Ag2Al(010) surface (Cm), 7.3 Å slab; LDA (remark: doubtful); N(E) within ~0.2 eV of E_F: 0.297 states/eV per atom
Cd4Zn3S6Se (R3m), neutral V_{Cd} (site 1 of 4), cell size N_atoms = 42; LDA; calculated width of the largest electronic gap close to E_F: 0.867 eV; calculated occupied-unoccupied gap: 0.000 eV
LiLuSeS (P1); HSE06; calculated bandgap: 2.65 eV
Al2B3N5 (Imm2), Ga_{B} (site 2 of 2), with 16.7% gallium; HSE06; calculated width of the largest electronic gap close to E_F: 4.324 eV; calculated occupied-unoccupied gap: 4.324 eV
PtSSe, Sb_{Se} (site 2 of 3) in a sheet, 1/9 substitution; r2SCAN; substitution energy: 1.10 eV
BaPt2Ga2, film, in (100) orientation,, roughly 9 Å in thickness, outermost Ga sites occupied by Sn; PBEsol; electron work function: 3.47 eV
Fe8Al2Si (C2/m), (100) surface, 15.0 Å film; HSE06; magnetization M: 1.92 μB/atom
Sr2MgAu(110) surface (P4/mmm), 10.8 Å slab; LDA (remark: doubtful: it includes the strain energy of another functional's geometry); specific surface energy: 0.60 J m-2